## hexagonal palladium silicide (space group P6̄2m, hexagonal), 0.2 atomic percent excess silicon
r²SCAN + transition-state theory with r²SCAN vibrations results
remark: this method missed its lab check on diffusion in compounds; the vibrations may not be converged with the k-points; a lower path may exist; the crystal distorts easily, so it may depend on the cell; may be far off, as the crystal is nearly unstable
lg(D⊥c/(cm²/s)) for net, non-tracer transport of complete formula units, T = 100 °C: -31.9
lg(D⊥c/(cm²/s)) for net, non-tracer transport of complete formula units, T = 300 °C: -21.2
lg(D⊥c/(cm²/s)) for net, non-tracer transport of complete formula units, T = 400 °C: -18.2
pre-exponential factor of the net-transport (non-tracer) diffusion coefficient of whole formula units in the basal plane: 0.06 cm²/s

## cubic cobalt disilicide (space group Fm3̄m, cubic), 0.2 atomic percent excess silicon
r²SCAN + transition-state theory with r²SCAN vibrations results
remark: this method missed its lab check on diffusion in compounds; the vibrations may not be converged with the k-points; a lower path may exist
common logarithm of the net-transport formula-unit diffusivity (not a tracer diffusivity) in cm²/s at 100 °C: -45.1
common logarithm of the net-transport formula-unit diffusivity (not a tracer diffusivity) in cm²/s at 300 °C: -30.7
common logarithm of the net-transport formula-unit diffusivity (not a tracer diffusivity) in cm²/s at 400 °C: -26.7
D0 for net transport of whole formula units (not tracer): 0.0001 cm²/s